[r2SCAN+rVV10] HgAgBa4SiSb (space group P4/mmm, no. 123): G-modulus = 20 GPa, modulus of elasticity = 51 GPa
[r²SCAN] Au3GdO6 (space group P63/mmc, no. 194): G-modulus = 31 GPa, modulus of elasticity = 86 GPa
[r²SCAN] V3BiLa2O12 (space group C2/c, no. 15): G-modulus = 47 GPa
[r²SCAN] CdCaO2 (space group P4/mmm, no. 123): G-modulus = 69 GPa, modulus of elasticity = 177 GPa
[r²SCAN] AlGaN2 (space group I-42d, no. 122): G-modulus = 122 GPa, modulus of elasticity = 304 GPa
[r²SCAN] WBeSiO6 (space group P312, no. 149): G-modulus = 191 GPa, modulus of elasticity = 468 GPa
[r²SCAN] Pt2K2Ge (space group P-3m1, no. 164): G-modulus = 5 GPa, modulus of elasticity = 14 GPa
[r2SCAN+rVV10] ZrPbTl3Te4I (space group C2/c, no. 15): G-modulus = 15 GPa, modulus of elasticity = 37 GPa
[r²SCAN] Al2Y2Rb2OS6 (space group P-31m, no. 162): G-modulus = 32 GPa, modulus of elasticity = 82 GPa
[r²SCAN] calcium pyroniobate (Ca2Nb2O7) (space group Pna21, no. 33): G-modulus = 69 GPa, modulus of elasticity = 177 GPa
[r²SCAN] Cu6AlSi (space group P-6m2): G-modulus = 59 GPa, modulus of elasticity = 158 GPa
[r²SCAN] AlNa5KAs3 (space group P21/c, no. 14): G-modulus = 14 GPa, modulus of elasticity = 35 GPa
[r2SCAN+U] brannerite-type zinc metavanadate (space group C2/m, no. 12): G-modulus = 38 GPa, modulus of elasticity = 95 GPa
[r²SCAN] ScYSi2O4N2 (space group C2/c, no. 15): G-modulus = 98 GPa, modulus of elasticity = 244 GPa
[r²SCAN] TaZr3Sc3N8 (space group R-3m, no. 166): G-modulus = 159 GPa, modulus of elasticity = 382 GPa
[r²SCAN] HgPt4CsAs (space group Cmmm, no. 65): G-modulus = 16 GPa, modulus of elasticity = 42 GPa
[r2SCAN+rVV10] La3YSb4Te4 (space group Pm): G-modulus = 34 GPa, modulus of elasticity = 87 GPa
[r2SCAN+rVV10] Al5SbTe2 (space group I-42m): G-modulus = 25 GPa, modulus of elasticity = 64 GPa
[PBEsol] Zn4Ti3Sc (space group Im-3m, no. 229): G-modulus = 50 GPa, modulus of elasticity = 131 GPa
[r²SCAN] AgK3 (space group C2/m, no. 12): G-modulus = 2 GPa, modulus of elasticity = 6 GPa
[r2SCAN+rVV10] Pt2Sn2TeS (space group P21): G-modulus = 59 GPa, modulus of elasticity = 152 GPa
[r2SCAN+rVV10] RhAsSe (space group Pbca): G-modulus = 85 GPa, modulus of elasticity = 213 GPa
[r²SCAN] breyite (CaSiO3) (space group P-1): G-modulus = 43 GPa, modulus of elasticity = 110 GPa
[r²SCAN] Ru2W9Ta3Ti (space group I4mm, no. 107): G-modulus = 131 GPa, modulus of elasticity = 342 GPa